Relaxed structures from a DFT study of a Si dangling bond (backed by two Si and one Ge, a centre of the Pb family) near the interface of SiO2 on Si0.5Ge0.5(001) strained to Si

They can include metastable forms and reference structures, such as a clean host or a free molecule. Learned potentials proposed many of the starting structures, and made any amorphous part.

A reaction's end (Ge44H8O70Si89), relaxed in r2SCAN:
211
Lattice="10.8886 0 0 0 10.8886 0 0.5626 0.159 30.5215" pbc="T T T"
O 2.864 8.161 0.13
O 8.378 2.672 0.246
Si 4.409 4.146 0.629
Si 1.693 7.086 0.582
Si 3.936 9.322 0.621
Si 1.323 1.244 0.708
Si 7.503 7.352 0.747
Si 9.142 9.107 0.737
Si 7.284 1.546 0.761
Si 9.449 3.784 0.833
Si 2.801 5.393 1.858
Ge 5.622 8.229 1.933
Si 8.313 5.499 1.986
Ge 0.139 8.233 1.957
Si 2.814 10.88 2
Ge 5.725 2.802 2.051
Si 8.279 10.821 2.111
Ge 0.102 2.631 2.172
Ge 4.204 6.764 3.296
Ge 4.218 1.391 3.357
Si 1.532 4.084 3.386
Ge 9.711 6.795 3.421
Si 1.489 9.556 3.423
Si 7.024 4.166 3.469
Si 6.876 9.554 3.476
Ge 9.616 1.265 3.555
Si 2.874 8.175 4.732
Si 2.884 2.768 4.783
Si 8.319 2.766 4.849
Ge 0.169 5.397 4.843
Ge 5.553 5.437 4.824
Si 8.302 8.194 4.787
Ge 0.142 10.81 4.923
Ge 5.529 10.898 4.865
Ge 1.543 1.387 6.217
Ge 6.959 1.398 6.24
Si 4.19 4.087 6.23
Si 9.66 4.069 6.25
Ge 1.565 6.819 6.205
Ge 6.968 6.828 6.216
Si 4.149 9.51 6.209
Si 9.607 9.487 6.266
Ge 5.579 2.775 7.649
Si 2.864 5.426 7.634
Si 8.293 5.409 7.61
Ge 0.144 8.17 7.632
Ge 5.569 8.215 7.626
Si 2.831 10.853 7.615
Si 8.283 10.869 7.637
Ge 0.151 2.745 7.659
Ge 4.175 1.355 9
Si 1.539 4.085 9.043
Ge 9.643 6.766 9.019
Si 1.5 9.534 9.039
Si 6.941 9.552 9.044
Ge 9.624 1.352 9.061
Si 6.975 4.099 9.053
Ge 4.195 6.813 9.054
Si 2.876 2.739 10.425
Ge 11.025 5.386 10.445
Si 2.845 8.218 10.443
Si 8.292 8.169 10.378
Ge 5.543 10.895 10.44
Si 8.293 2.758 10.467
Ge 5.593 5.421 10.466
Ge 11.011 10.844 10.472
Ge 1.556 1.359 11.842
Si 4.203 4.063 11.845
Ge 1.524 6.795 11.834
Si 9.576 9.481 11.808
Ge 6.896 1.408 11.871
Si 9.654 4.071 11.875
Ge 6.999 6.823 11.856
Si 4.162 9.577 11.852
Ge 11.062 2.727 13.249
Si 2.896 5.413 13.221
Ge 10.942 8.128 13.206
Ge 5.583 8.253 13.193
Si 8.192 10.797 13.165
Si 8.33 5.423 13.274
Si 2.856 10.895 13.319
Ge 5.53 2.795 13.368
Ge 9.6 1.231 14.472
Si 1.571 4.099 14.629
Ge 4.274 6.823 14.587
Si 1.458 9.443 14.551
Si 7 4.15 14.716
Si 6.882 9.556 14.688
Ge 4.146 1.401 14.841
Ge 9.62 6.79 14.755
Si 8.338 2.633 15.906
Si 2.804 8.12 15.917
Si 10.931 10.723 15.854
Ge 11.099 5.384 16.084
Ge 5.822 5.718 16.113
Si 8.246 8.246 16.083
Si 2.998 3.041 16.199
Ge 5.571 10.889 16.219
O 1.045 0.934 16.55
Si 9.99 3.622 17.208
Si 3.927 9.545 17.343
Si 7.306 1.174 17.414
Si 4.246 4.622 17.367
Si 1.819 6.572 17.372
Si 9.433 9.757 17.366
Si 0.718 2.039 17.689
O 2.193 2.753 17.678
Ge 6.931 7.203 17.794
O 3.065 5.645 17.903
O 8.408 10.936 17.903
H 2.863 10.382 17.956
H 9.532 4.018 18.55
H 3.393 1.949 18.699
O 6.918 2.084 18.701
O 5.041 4.046 18.665
O 1.11 7.225 18.684
O 9.992 8.973 18.7
Si 5.295 8.556 18.917
O 11.229 1.221 19.035
O 4.158 1.434 19
Si 6.322 3.403 19.413
Si 10.643 7.673 19.433
O 7.524 4.507 19.515
O 9.603 6.418 19.455
H 3.791 0.777 19.597
Si 8.018 6.051 19.682
O 5.844 9.857 19.784
O 4.742 7.502 20.057
Si 10.952 1.215 20.625
O 5.872 3.023 20.904
O 11.071 8.124 20.927
O 9.368 1.143 20.997
O 0.703 2.574 21.186
O 0.755 10.754 21.22
O 7.8 6.397 21.272
Si 5.669 10.339 21.329
O 4.673 0.701 21.546
O 3.284 2.913 21.563
Si 4.584 7.595 21.671
Si 4.75 2.304 21.804
O 1.615 4.93 21.915
Si 10.998 9.42 21.891
O 7.106 10.807 21.855
O 3.051 7.235 22.032
Si 8.645 0.23 22.137
Si 1.806 3.313 22.096
O 5.014 9.092 22.136
O 9.432 9.708 22.197
O 5.526 6.548 22.451
Si 7.058 6.102 22.689
Si 2.338 6.035 22.849
O 7.099 4.54 23.144
O 5.251 2.576 23.323
O 0.873 9.129 23.277
O 8.752 0.988 23.551
O 1.523 2.804 23.601
O 3.482 5.209 23.64
O 7.679 6.989 23.896
O 1.336 6.647 23.952
Si 6.277 3.534 24.128
H 2.006 3.193 24.337
Si 0.685 8.038 24.454
O 10.021 7.763 24.715
Si 8.126 1.219 25.015
O 7.256 2.584 24.994
O 5.428 4.442 25.169
Si 3.968 5.123 25.167
Si 8.597 7.233 25.207
O 7.219 10.813 25.428
O 2.832 4.178 25.845
O 4.044 6.593 25.823
O 1.359 8.574 25.803
O 9.369 1.428 26.027
O 8.758 5.827 26.013
O 7.99 8.378 26.189
O 5.466 8.837 26.202
H 2.804 10.591 26.312
Si 6.909 9.563 26.424
O 0.801 2.688 26.659
Si 4.564 7.677 26.909
Si 2.148 9.431 26.925
Si 10.197 2.241 27.144
Si 2.077 3.56 27.131
O 9.396 3.618 27.477
Si 8.998 5.196 27.486
O 3.278 8.426 27.553
O 3.14 2.606 27.882
O 5.299 4.165 27.918
O 6.939 10.177 27.929
O 5.431 6.847 28.009
O 1.105 9.958 28.049
O 1.654 4.785 28.084
O 5.419 1.462 28.241
O 10.208 6.041 28.19
O 7.624 5.355 28.319
O 10.387 1.205 28.384
Si 4.602 2.825 28.53
Si 6.04 5.458 28.588
Si 6.181 0.239 28.996
Si 0.605 5.54 29.051
Si 11.044 10.772 29.073
O 9.925 9.761 29.683
O 1.419 6.736 29.774
H 7.763 7.28 29.839
O 5.108 10.226 29.813
O 7.262 0.921 29.976
O 4.472 3.121 30.118
O 10.931 4.473 30.117
H 2.455 2.316 30.241
O 5.771 5.393 30.194
O 0.986 0.327 30.382

A reaction's end (Ge44H8O70Si89), relaxed in r2SCAN:
211
Lattice="10.8886 0 0 0 10.8886 0 0.5626 0.159 30.5215" pbc="T T T"
O 2.868 8.155 0.136
O 8.381 2.664 0.25
Si 4.402 4.14 0.629
Si 1.697 7.079 0.588
Si 3.939 9.316 0.625
Si 1.321 1.234 0.706
Si 9.143 9.098 0.744
Si 7.286 1.537 0.758
Si 9.45 3.777 0.84
Si 7.503 7.344 0.756
Si 2.803 5.389 1.867
Ge 5.624 8.225 1.94
Ge 5.725 2.795 2.046
Si 8.315 5.492 1.993
Ge 0.142 8.227 1.962
Si 2.815 10.875 2.002
Si 8.281 10.816 2.113
Ge 0.106 2.625 2.176
Ge 4.207 6.761 3.304
Ge 4.22 1.387 3.357
Si 1.534 4.079 3.392
Ge 9.714 6.789 3.426
Si 1.492 9.551 3.428
Si 7.023 4.157 3.471
Si 6.881 9.55 3.481
Ge 9.619 1.26 3.558
Si 2.878 8.174 4.74
Si 2.89 2.764 4.787
Ge 0.173 5.394 4.848
Ge 5.558 5.433 4.829
Si 8.308 8.191 4.791
Si 8.323 2.763 4.854
Ge 0.146 10.807 4.928
Ge 5.534 10.896 4.867
Ge 1.549 1.383 6.221
Ge 6.963 1.394 6.245
Si 4.195 4.085 6.235
Ge 1.569 6.816 6.212
Ge 6.975 6.825 6.219
Si 4.157 9.511 6.216
Si 9.666 4.068 6.256
Si 9.612 9.484 6.271
Si 2.87 5.425 7.64
Si 8.302 5.41 7.617
Ge 0.15 8.17 7.64
Ge 5.579 8.215 7.631
Si 2.84 10.856 7.622
Si 8.291 10.868 7.642
Ge 0.163 2.747 7.663
Ge 5.585 2.774 7.655
Ge 4.176 1.363 9.013
Ge 9.648 6.769 9.03
Si 1.513 9.531 9.042
Ge 9.636 1.354 9.061
Si 1.548 4.087 9.055
Si 6.984 4.099 9.055
Ge 4.205 6.812 9.057
Si 6.949 9.552 9.051
Si 2.888 2.754 10.449
Si 2.856 8.213 10.449
Si 8.302 8.175 10.394
Ge 5.546 10.895 10.441
Si 8.306 2.76 10.466
Ge 5.604 5.422 10.469
Ge 11.033 5.389 10.455
Ge 11.03 10.851 10.469
Ge 1.541 6.788 11.847
Si 9.605 9.491 11.808
Ge 1.563 1.365 11.854
Ge 6.906 1.41 11.861
Si 4.221 4.083 11.873
Si 9.662 4.072 11.881
Ge 7.005 6.82 11.865
Si 4.168 9.576 11.856
Si 8.214 10.811 13.149
Ge 10.969 8.136 13.209
Ge 5.582 8.247 13.198
Ge 11.064 2.73 13.262
Si 2.912 5.428 13.263
Si 8.341 5.424 13.283
Si 2.866 10.895 13.323
Ge 5.566 2.803 13.372
Ge 9.582 1.254 14.485
Si 1.583 4.085 14.649
Ge 4.262 6.873 14.644
Si 1.465 9.458 14.569
Si 7.021 4.157 14.742
Ge 9.644 6.797 14.745
Si 6.927 9.539 14.65
Ge 4.182 1.397 14.822
Si 10.91 10.731 15.843
Si 8.384 2.676 15.966
Si 2.821 8.216 16.006
Ge 11.139 5.423 16.078
Ge 5.812 5.713 16.123
Si 8.268 8.24 16.073
Si 3.02 3.002 16.205
Ge 5.649 10.88 16.162
O 1.008 0.959 16.521
Si 10.076 3.667 17.238
Si 7.326 1.175 17.414
Si 4.227 4.604 17.359
Si 1.836 6.604 17.399
Si 4.021 9.654 17.406
Si 9.438 9.756 17.364
Si 0.765 2.038 17.704
O 2.314 2.592 17.706
Ge 6.953 7.179 17.766
O 3.061 5.635 17.91
O 8.417 10.934 17.913
H 3.061 0.774 17.972
O 3.112 10.739 18.249
O 5.001 3.959 18.639
H 9.633 4.05 18.588
O 6.802 2.005 18.719
O 1.106 7.191 18.73
O 9.998 8.955 18.684
Si 5.369 8.547 18.92
O 11.166 1.232 19.02
Si 6.314 3.395 19.39
O 7.534 4.472 19.425
Si 10.631 7.666 19.448
O 9.592 6.41 19.469
Si 8.01 6.023 19.654
O 5.961 9.844 19.762
O 4.852 7.488 20.076
H 2.683 9.607 20.154
H 2.588 8.887 20.305
Si 10.899 1.26 20.613
O 5.846 3.091 20.89
O 11.021 8.142 20.943
O 9.312 1.21 20.991
O 0.669 2.625 21.143
O 7.748 6.322 21.243
O 0.669 10.803 21.241
O 4.635 0.777 21.319
Si 5.645 10.408 21.255
O 3.258 2.969 21.523
Si 4.614 7.653 21.677
Si 4.713 2.336 21.754
O 1.596 4.977 21.898
Si 10.918 9.456 21.881
O 7.031 10.934 21.875
O 3.083 7.25 22.004
Si 8.591 0.28 22.121
Si 1.777 3.355 22.057
O 4.977 9.182 22.089
O 9.337 9.731 22.133
O 5.551 6.659 22.532
Si 7.053 6.096 22.696
Si 2.346 6.07 22.826
O 7.029 4.534 23.146
O 5.215 2.533 23.285
O 0.78 9.18 23.275
O 8.763 0.985 23.558
O 1.495 2.832 23.557
O 3.474 5.226 23.622
O 1.358 6.709 23.926
O 7.772 6.949 23.87
Si 6.225 3.498 24.112
H 1.963 3.223 24.302
Si 0.692 8.082 24.453
O 10.057 7.762 24.807
Si 8.11 1.206 25.011
O 7.214 2.554 24.972
O 5.367 4.379 25.167
Si 3.935 5.114 25.156
Si 8.619 7.213 25.222
O 7.215 10.791 25.419
O 2.774 4.189 25.821
O 4.043 6.572 25.83
O 1.421 8.648 25.761
O 9.336 1.433 26.039
O 8.756 5.805 26.029
O 7.964 8.349 26.183
O 5.448 8.828 26.199
Si 6.896 9.546 26.417
H 2.862 10.627 26.402
O 0.785 2.672 26.665
Si 4.558 7.663 26.912
Si 2.175 9.45 26.943
Si 2.06 3.553 27.122
Si 10.181 2.229 27.155
O 9.391 3.608 27.505
Si 8.998 5.186 27.506
O 3.274 8.407 27.565
O 3.146 2.611 27.854
O 5.309 4.161 27.92
O 6.929 10.167 27.921
O 5.435 6.842 28.011
O 1.648 4.771 28.09
O 1.102 9.943 28.054
O 5.415 1.458 28.247
O 10.209 6.035 28.203
O 7.627 5.354 28.341
O 10.375 1.185 28.387
Si 4.6 2.825 28.523
Si 6.041 5.455 28.595
Si 6.18 0.232 28.993
Si 0.607 5.532 29.06
Si 11.038 10.757 29.078
O 9.922 9.743 29.688
O 1.427 6.725 29.78
H 7.762 7.276 29.847
O 5.111 10.22 29.817
O 7.268 0.912 29.971
O 4.455 3.125 30.111
O 10.935 4.468 30.129
H 2.448 2.298 30.229
O 5.762 5.391 30.199
O 0.976 0.316 30.389

A reaction's end (Ge44H8O70Si89), relaxed in r2SCAN:
211
Lattice="10.8886 0 0 0 10.8886 0 0.5626 0.159 30.5215" pbc="T T T"
O 2.866 8.155 0.134
O 8.379 2.665 0.249
Si 4.408 4.138 0.628
Si 1.695 7.079 0.585
Si 3.936 9.317 0.624
Si 1.321 1.238 0.706
Si 7.503 7.346 0.749
Si 9.142 9.1 0.738
Si 7.286 1.539 0.764
Si 9.449 3.778 0.835
Si 2.804 5.387 1.859
Ge 5.623 8.224 1.934
Si 8.313 5.493 1.987
Ge 0.14 8.227 1.958
Si 2.812 10.874 2.001
Ge 5.724 2.794 2.051
Si 8.282 10.815 2.113
Ge 0.105 2.628 2.173
Ge 4.206 6.759 3.296
Ge 4.218 1.384 3.357
Si 1.534 4.079 3.388
Ge 9.712 6.788 3.421
Si 1.489 9.549 3.424
Si 7.023 4.159 3.468
Si 6.879 9.548 3.477
Ge 9.62 1.26 3.555
Si 2.876 8.169 4.731
Si 2.887 2.762 4.783
Si 8.321 2.76 4.848
Ge 0.171 5.392 4.843
Ge 5.555 5.431 4.825
Si 8.305 8.188 4.788
Ge 0.145 10.804 4.925
Ge 5.531 10.892 4.864
Ge 1.547 1.381 6.218
Ge 6.961 1.392 6.239
Si 4.193 4.082 6.23
Si 9.662 4.063 6.248
Ge 1.568 6.813 6.204
Ge 6.972 6.821 6.216
Si 4.152 9.503 6.209
Si 9.609 9.482 6.266
Ge 5.583 2.769 7.648
Si 2.866 5.42 7.633
Si 8.297 5.403 7.61
Ge 0.148 8.165 7.631
Ge 5.573 8.209 7.626
Si 2.836 10.847 7.615
Si 8.286 10.863 7.636
Ge 0.154 2.74 7.658
Ge 4.181 1.348 9.001
Si 1.542 4.08 9.042
Ge 9.648 6.762 9.018
Si 1.505 9.528 9.037
Si 6.944 9.547 9.043
Ge 9.628 1.347 9.059
Si 6.981 4.092 9.051
Ge 4.2 6.805 9.053
Si 2.879 2.733 10.422
Ge 11.03 5.383 10.443
Si 2.851 8.213 10.44
Si 8.297 8.166 10.377
Ge 5.55 10.89 10.442
Si 8.297 2.752 10.467
Ge 5.598 5.413 10.464
Ge 11.016 10.84 10.469
Ge 1.559 1.353 11.841
Si 4.21 4.052 11.842
Ge 1.533 6.789 11.831
Si 9.583 9.479 11.806
Ge 6.906 1.4 11.877
Si 9.658 4.068 11.871
Ge 7.004 6.816 11.851
Si 4.165 9.573 11.851
Ge 11.071 2.73 13.244
Si 2.906 5.405 13.214
Ge 10.951 8.125 13.199
Ge 5.591 8.25 13.185
Si 8.209 10.795 13.174
Si 8.333 5.416 13.27
Si 2.86 10.891 13.319
Ge 5.531 2.781 13.37
Ge 9.611 1.246 14.481
Si 1.588 4.091 14.626
Ge 4.283 6.818 14.576
Si 1.457 9.444 14.551
Si 6.998 4.144 14.71
Ge 9.631 6.786 14.742
Si 6.889 9.545 14.684
Ge 4.151 1.385 14.85
Si 8.332 2.636 15.914
Si 2.809 8.11 15.905
Si 10.918 10.714 15.858
Ge 11.114 5.387 16.065
Ge 5.819 5.706 16.105
Si 8.252 8.23 16.072
Si 3.001 3.025 16.213
Ge 5.563 10.849 16.226
O 1.054 0.869 16.631
Si 9.998 3.634 17.184
Si 7.296 1.16 17.403
Si 4.243 4.612 17.362
Si 1.824 6.569 17.367
Si 3.924 9.487 17.388
Si 9.42 9.744 17.36
Si 0.716 2.06 17.704
O 2.197 2.738 17.674
H 2.16 10.83 17.715
Ge 6.953 7.172 17.776
O 3.068 5.639 17.9
O 8.399 10.928 17.897
O 2.786 10.309 18.242
H 9.575 4.031 18.538
O 6.856 2.051 18.697
O 5.05 4.038 18.654
O 1.108 7.211 18.677
O 9.989 8.963 18.688
H 4.439 1.245 18.946
H 3.935 1.777 18.85
Si 5.337 8.518 18.92
O 11.165 1.276 19.045
Si 6.338 3.412 19.401
Si 10.651 7.675 19.431
O 7.56 4.484 19.49
O 9.611 6.417 19.471
Si 8.03 6.038 19.673
O 5.868 9.851 19.751
O 4.811 7.472 20.078
Si 10.92 1.248 20.638
O 5.854 3.051 20.884
O 11.076 8.14 20.92
O 9.333 1.175 21.007
O 0.675 2.603 21.202
O 0.715 10.783 21.224
O 7.768 6.374 21.256
Si 5.638 10.374 21.277
O 4.654 0.75 21.433
O 3.273 2.957 21.539
Si 4.593 7.623 21.681
Si 4.729 2.327 21.782
O 7.065 10.842 21.842
O 1.597 4.955 21.923
Si 10.969 9.44 21.875
O 3.06 7.243 22.015
Si 8.611 0.234 22.124
Si 1.796 3.337 22.092
O 4.971 9.144 22.101
O 9.39 9.705 22.151
O 5.538 6.618 22.514
Si 7.058 6.11 22.695
Si 2.339 6.058 22.844
O 7.068 4.545 23.141
O 5.236 2.567 23.303
O 0.831 9.159 23.27
O 8.741 0.957 23.556
O 1.54 2.818 23.598
O 3.479 5.225 23.635
O 7.741 6.977 23.882
O 1.351 6.687 23.951
Si 6.257 3.524 24.118
H 2.02 3.216 24.331
Si 0.695 8.074 24.456
O 10.046 7.78 24.774
Si 8.114 1.21 25.013
O 7.241 2.573 24.976
O 5.405 4.419 25.167
Si 3.957 5.123 25.164
Si 8.616 7.23 25.218
O 7.208 10.808 25.441
O 2.812 4.183 25.837
O 4.046 6.585 25.831
O 1.404 8.634 25.777
O 9.357 1.432 26.024
O 8.765 5.819 26.018
O 7.975 8.364 26.191
O 5.455 8.834 26.211
Si 6.901 9.554 26.43
H 2.851 10.62 26.383
O 0.796 2.681 26.663
Si 4.561 7.67 26.92
Si 2.17 9.449 26.942
Si 10.19 2.235 27.144
Si 2.073 3.554 27.127
O 9.393 3.612 27.486
Si 9.001 5.191 27.492
O 3.274 8.414 27.568
O 3.147 2.603 27.867
O 5.309 4.159 27.919
O 6.938 10.164 27.938
O 5.431 6.841 28.018
O 1.657 4.774 28.091
O 1.105 9.951 28.056
O 5.423 1.457 28.242
O 10.214 6.035 28.194
O 7.628 5.357 28.324
O 10.377 1.194 28.38
Si 4.605 2.821 28.525
Si 6.044 5.453 28.592
Si 6.181 0.233 28.999
Si 0.609 5.532 29.055
Si 11.037 10.766 29.075
O 9.921 9.752 29.684
O 1.423 6.728 29.778
H 7.763 7.275 29.84
O 5.104 10.225 29.817
O 7.263 0.914 29.979
O 4.466 3.118 30.113
O 10.931 4.467 30.121
H 2.454 2.304 30.233
O 5.774 5.384 30.198
O 0.973 0.325 30.387

A reaction's end (Ge44H8O70Si89), relaxed in r2SCAN:
211
Lattice="10.8886 0 0 0 10.8886 0 0.5626 0.159 30.5215" pbc="T T T"
O 2.863 8.151 0.133
O 8.378 2.66 0.25
Si 4.395 4.137 0.634
Si 1.691 7.077 0.586
Si 3.935 9.313 0.623
Si 1.317 1.233 0.707
Si 9.139 9.095 0.745
Si 7.283 1.535 0.761
Si 9.448 3.774 0.839
Si 7.5 7.341 0.757
Si 2.797 5.387 1.868
Ge 5.62 8.222 1.939
Ge 5.722 2.793 2.049
Si 8.313 5.489 1.992
Ge 0.14 8.225 1.962
Si 2.813 10.872 2
Si 8.279 10.814 2.114
Ge 0.105 2.625 2.176
Ge 4.205 6.758 3.303
Ge 4.219 1.382 3.357
Si 1.532 4.077 3.395
Ge 9.713 6.785 3.426
Si 1.491 9.548 3.427
Si 7.022 4.155 3.471
Si 6.879 9.547 3.48
Ge 9.619 1.258 3.558
Si 2.878 8.171 4.739
Si 2.89 2.761 4.787
Ge 0.172 5.392 4.849
Ge 5.557 5.43 4.829
Si 8.307 8.188 4.791
Si 8.323 2.76 4.853
Ge 0.147 10.804 4.927
Ge 5.534 10.893 4.867
Ge 1.55 1.38 6.222
Ge 6.964 1.391 6.245
Si 4.196 4.081 6.234
Ge 1.57 6.814 6.211
Ge 6.976 6.821 6.22
Si 4.158 9.507 6.214
Si 9.666 4.063 6.255
Si 9.613 9.481 6.269
Si 2.872 5.421 7.639
Si 8.303 5.406 7.616
Ge 0.151 8.167 7.638
Ge 5.58 8.212 7.63
Si 2.843 10.851 7.622
Si 8.292 10.864 7.64
Ge 0.163 2.742 7.663
Ge 5.587 2.771 7.654
Ge 4.183 1.356 9.012
Ge 9.652 6.764 9.028
Si 1.516 9.528 9.041
Si 6.952 9.549 9.05
Ge 9.637 1.348 9.062
Si 1.55 4.082 9.052
Si 6.987 4.094 9.055
Ge 4.207 6.808 9.056
Si 2.892 2.747 10.442
Si 2.858 8.21 10.447
Si 8.304 8.17 10.39
Ge 5.555 10.892 10.445
Si 8.309 2.756 10.467
Ge 5.607 5.419 10.467
Ge 11.036 5.385 10.453
Ge 11.034 10.846 10.469
Ge 1.544 6.783 11.844
Si 9.609 9.483 11.805
Ge 1.566 1.362 11.851
Ge 6.915 1.407 11.87
Si 4.225 4.074 11.863
Si 9.665 4.069 11.881
Ge 7.009 6.817 11.863
Si 4.172 9.573 11.854
Ge 10.967 8.125 13.209
Ge 5.587 8.243 13.195
Si 8.233 10.808 13.153
Ge 11.075 2.734 13.261
Si 2.915 5.417 13.252
Si 8.344 5.42 13.282
Si 2.871 10.895 13.32
Ge 5.564 2.8 13.371
Ge 9.607 1.252 14.49
Ge 4.271 6.851 14.627
Si 1.468 9.451 14.557
Si 6.937 9.537 14.643
Si 1.599 4.08 14.654
Si 7.02 4.157 14.741
Ge 4.182 1.396 14.824
Ge 9.648 6.783 14.754
Si 10.934 10.727 15.853
Si 8.379 2.665 15.953
Si 2.817 8.181 15.971
Ge 11.134 5.395 16.091
Ge 5.818 5.716 16.129
Si 8.264 8.231 16.071
Ge 5.649 10.875 16.142
Si 3.027 2.996 16.223
O 1.061 0.903 16.575
Si 10.072 3.622 17.241
Si 4.006 9.627 17.34
Si 9.432 9.756 17.348
Si 7.319 1.17 17.401
Si 4.231 4.607 17.365
Si 1.833 6.594 17.394
Si 0.795 2.018 17.718
O 2.292 2.662 17.712
Ge 6.933 7.208 17.779
O 3.067 5.645 17.915
H 3.11 10.68 17.873
O 8.419 10.939 17.906
H 9.628 4.015 18.591
O 6.803 2.015 18.701
O 5 3.976 18.654
O 1.115 7.21 18.732
O 9.993 8.962 18.676
Si 5.328 8.584 18.918
O 11.224 1.218 19.055
Si 6.313 3.395 19.388
O 7.53 4.478 19.436
Si 10.621 7.671 19.431
O 9.59 6.415 19.469
Si 7.999 6.033 19.654
O 5.935 9.874 19.755
O 4.864 7.496 20.069
H 2.329 8.664 20.229
O 2.908 9.433 20.173
H 2.382 10.171 20.504
Si 10.899 1.283 20.631
O 5.848 3.059 20.884
O 11.048 8.173 20.919
O 9.313 1.23 20.989
O 0.662 2.643 21.172
O 7.76 6.33 21.249
O 4.587 0.765 21.345
Si 5.625 10.415 21.256
O 0.663 10.814 21.274
O 3.255 2.982 21.518
Si 4.624 7.67 21.669
O 7.007 0.113 21.843
Si 4.704 2.331 21.756
O 1.602 4.997 21.901
Si 10.874 9.46 21.889
O 3.087 7.268 22.005
Si 8.566 0.3 22.102
Si 1.783 3.378 22.068
O 5.064 9.166 22.129
O 9.291 9.734 22.082
O 5.538 6.634 22.509
Si 7.044 6.093 22.69
Si 2.357 6.087 22.831
O 7.029 4.528 23.139
O 5.203 2.538 23.285
O 0.716 9.182 23.288
O 8.766 0.964 23.554
O 1.509 2.853 23.569
O 3.474 5.233 23.629
O 1.366 6.727 23.927
O 7.751 6.947 23.874
Si 6.224 3.496 24.106
H 1.981 3.242 24.313
Si 0.671 8.079 24.467
O 10.046 7.727 24.823
Si 8.11 1.199 25.006
O 7.214 2.546 24.957
O 5.372 4.378 25.166
Si 3.939 5.112 25.161
Si 8.596 7.198 25.229
O 7.214 10.785 25.416
O 2.778 4.184 25.822
O 4.045 6.569 25.836
O 1.403 8.663 25.763
O 9.338 1.431 26.03
O 8.723 5.79 26.035
O 7.954 8.344 26.187
O 5.44 8.831 26.206
Si 6.89 9.545 26.42
H 2.862 10.625 26.407
O 0.78 2.674 26.666
Si 4.555 7.662 26.918
Si 2.169 9.451 26.948
Si 2.057 3.552 27.123
Si 10.176 2.225 27.153
O 9.38 3.599 27.505
Si 8.985 5.176 27.511
O 3.263 8.399 27.563
O 3.14 2.608 27.857
O 5.299 4.163 27.923
O 6.928 10.171 27.921
O 5.434 6.843 28.016
O 1.645 4.774 28.086
O 1.101 9.944 28.062
O 5.411 1.459 28.248
O 10.202 6.028 28.196
O 10.368 1.179 28.382
O 7.62 5.344 28.356
Si 4.594 2.824 28.527
Si 6.034 5.454 28.603
Si 6.176 0.232 28.995
Si 0.601 5.529 29.057
Si 11.031 10.756 29.081
O 9.917 9.74 29.688
O 1.418 6.724 29.779
H 7.761 7.274 29.847
O 5.106 10.216 29.813
O 7.262 0.91 29.973
O 4.45 3.122 30.114
O 10.929 4.463 30.122
H 2.444 2.292 30.226
O 5.752 5.392 30.205
O 0.964 0.319 30.394
